DFT results

ωB97M-V//ωB97X-D3(BJ) gives bond cleavage in gaseous C<sub>2</sub>F<sub>5</sub>Br⁻ yielding CF<sub>3</sub>CFBr⁻ and a neutral F atom (parent molecule: bromopentafluoroethane) (remark: not checked against measurements) a dissociation energy at 0 K of 3.76 eV. PBEsol on HSE06 geometries gives the point defect S<sub>O</sub> in monoclinic HfO<sub>2</sub> [P2<sub>1</sub>/c, no. 14] (charge +3, spin 1/2, on the O site with 3 Hf at a mean 2.08 Å, about C1 symmetry, nucleus: Hf with 7 O at 2.09 to 2.25 Å and 1 S at 2.61 Å, 2.61 Å from the atom with the most spin) (remark: this charge is never the stable one) a net spin on the atom (in its Voronoi cell) of 0.004 electrons. r2SCAN on r2SCAN+rVV10 geometries predicts that a Hf atom (in C9H17HfN2; bonded to 2 N and 5 C, and to 2 Si of the surface) of the adsorbed product of the step HfCp(NMe2)3 → Hf(C5H5)(NMe2)2* + NMe2* on pristine p(2×2)-reconstructed Si(100) with buckled dimers (surface coverage 0.85 nm⁻²) (remark: the product may have lower forms) has a Bader charge of Hf (ground state) of 2.03 e. r2SCAN+rVV10 predicts that the reaction Si-O + CH3OH → Si-OCH3 + H-O of one molecule with one Si-O bond in organosilicate glass (SiCOH) with two methyl groups to three Si (modelled as Si27C18O45H54) (at one 1.63 Å bond picked for a low transition state, with the attacked Si bonded to 4 O, and the leaving O to 2 Si at an angle of 134° to the bond, at the transition state) (remark: the glass is a bond-switching model) has an imaginary wavenumber with the rest of the glass held still of 637 cm-1, a distance from the attacked Si to the leaving O of 1.92 Å, a distance from the attacked Si to the molecule's O of 1.80 Å, a distance from the molecule's O to the transferred H of 1.31 Å and a distance from the leaving O to the transferred H of 1.12 Å. r2SCAN on r2SCAN+rVV10 geometries predicts that a surface Rh atom (bonded to 9 Rh, and to Cl and Hf of the adsorbate; 0.1 Å above the adsorbate-free surface's top heavy atom; one of 2 alike) beside the adsorbed product of the step HfCl4 → HfCl3* + Cl* on pristine Rh(111) (surface coverage 1.01 nm⁻²) (remark: the product may have lower forms) has a Bader charge of Rh (ground state) of -0.06 e and a Bader charge of Rh (with the core hole, counting its charge) of -0.15 e. r2SCAN+rVV10 gives one Fe adatom on free-standing graphene with a ring vacancy, i.e. six atoms of one hexagon missing (remark: this method missed its lab check) a binding energy (at its deepest site, against the free atom, positive if bound) of 6.18 eV, an energy relative to bulk Fe (at its deepest site) of -1.29 eV and an energy relative to an adatom on the pristine sheet (at its deepest site) of -5.52 eV. scalar-relativistic ωB97M-V gives a neutral S atom interacting with a neutral Kr atom in vacuum (lowest potential curve found, separated-atom asymptote set to zero) (remark: not checked against measurements) an interaction energy (1.1 Å apart) of 77.95 eV, an interaction energy (1.2 Å apart) of 51.06 eV, an interaction energy (1.3 Å apart) of 33.16 eV, an interaction energy (1.4 Å apart) of 21.40 eV, an interaction energy (1.5 Å apart) of 13.75 eV and an interaction energy (1.6 Å apart) of 8.804 eV. r2SCAN+rVV10 gives Mo adatom on a free-standing 1T-HfSe<sub>2</sub> monolayer with a nearest-neighbour Se divacancy across the layer, one vacancy in the top and one in the bottom face (at its landing site) (remark: this method missed its lab check) a distance from the sheet's mid-plane of 1.80 Å. DFT (r2SCAN) gives O-site vacancy in the amorphous phase of Ga<sub>2</sub>O<sub>3</sub> (averaged over sites, Fermi level at E<sub>C</sub>, chemical potential from ½O<sub>2</sub>) (remark: a learned potential made the glass; not checked against measurements) a formation energy (charge +2) of 4.76 eV and a formation energy (charge 0) of 4.11 eV. DFT (r2SCAN) gives an H atom (of a hydroxyl; nearest O at 0.995 and 1.59 Å; its O has Ga at 1.89 Å (which has 5 O), In at 2.22 Å (6 O)) at interstitial H (charge +1; as a hydroxyl; nearest metals Ga at 2.4 Å, Ga at 2.5 Å, In at 2.6 Å, In at 2.9 Å and In at 3.1 Å) in amorphous In-Ga mixed oxide with a molar In-to-Ga ratio of 1:2 (remark: such values missed their lab check, which had only other elements; a learned potential made the glass) a quadrupole coupling C_Q of ²H of 0.198 MHz and a field-gradient asymmetry η of 0.10. optB88-vdW on rev-vdW-DF2 geometries predicts that an ordered monolayer of the phosphonic acid C10H6F17O3P (R-PO(OH)2 → RPO3* + H2, R = 1H,1H,2H,2H-perfluorodecyl) on pristine Cu(111) (packing density 2.6 molecules/nm², 1 per supercell) (remark: this kind of calculation missed its lab check; such changes were mostly too negative; noisy by about 0.05 eV) has a change in work function on coating of 0.90 eV. r2SCAN+rVV10 + transition-state theory with a kT/h prefactor predicts that a vacant O site near the interface of (001)-oriented monoclinic HfO<sub>2</sub> on amorphous SiO<sub>2</sub> (2.2 Å into the amorphous SiO2 from interface 1, total charge 0, reaction: among the atoms of Si-Si + HF, a step that breaks Hf-F, O-Si, Si-F, Si-O and Si-H and forms Si-H and Si-F) (remark: one path at one site in one model; a more direct path may be much lower; not checked against measurements) has a log10 of the zero-point-corrected forward rate per second (at 125 °C) of -14.9, a log10 of the zero-point-corrected forward rate per second (at 400 °C) of -3.3, a log10 of the zero-point-corrected reverse rate per second (at 125 °C) of 8.4 and a log10 of the zero-point-corrected reverse rate per second (at 400 °C) of 10.5. RPBE//rev-vdW-DF2 predicts that atomic H adlayer on Pt(111) (in-plane cell area 1.29 nm²) has a mean formation energy per adsorbate (0.8 per nm², against H2(g)) of -0.30 eV, a mean formation energy per adsorbate (2.3 per nm², against H2(g)) of -0.30 eV, a mean formation energy per adsorbate (4.7 per nm², against H2(g)) of -0.29 eV, a mean formation energy per adsorbate (7.0 per nm², against H2(g)) of -0.27 eV, a mean formation energy per adsorbate (9.3 per nm², against H2(g)) of -0.26 eV and a mean formation energy per adsorbate (11.7 per nm², against H2(g)) of -0.24 eV. B2GP-PLYP-D3(BJ)//ωB97X-D3(BJ) gives the gas-phase DEA reaction LaF<sub>2</sub> + e⁻ → LaF + F⁻ (remark: not checked against measurements) a thermochemical threshold energy at 0 K of 3.24 eV. ωB97X-D3(BJ) predicts that gaseous CoH(CO)3⁻ (doublet, anion of: tricarbonylhydridocobalt) has a Co-H distance of 1.528 Å, a Co-C distance (center to ligand) of 1.765 Å, a C-Co-C angle of 120 degrees and a C-Co-H angle of 89 degrees. r2SCAN on HSE06 geometries gives the point defect Cl<sub>C</sub> in cubic diamond (C) (charge -2, spin 1/2, about Cs symmetry, nucleus: C with 4 C at 1.53 to 1.59 Å, 4.56 Å from the atom with the most spin) (remark: in a test radical the isotropic part was over 25% off the all-electron value) an isotropic ¹³C hyperfine coupling a of 26.6 MHz and an axial ¹³C hyperfine coupling b (A∥ = a + 2b) of 0.41 MHz.